Computed values

Q: What does DFT (PBEsol) give for tetragonal S5 Sb1 Ta1 in I4mm, tetragonal?
A: The formation energy per atom is -0.16 eV per atom.

Task: estimate the DFT (PBE) result for Pb2MnO4 in Fmmm (remark: doubtful: it includes the strain energy of another functional's geometry).
Answer: formation energy per atom -1.31 eV per atom

Q: What does PET-OMAD-S (machine-learned potential) give for tetragonal B1 In2 N6 Y3 in P4mm, tetragonal?
A: The formation energy per atom is -0.62 eV per atom.

Q: What does DFT (PBE) give for trigonal C3 Ta1 Ti1 V1 in P3m1, trigonal (remark: doubtful: it includes the strain energy of another functional's geometry)?
A: The formation energy per atom is -0.69 eV per atom.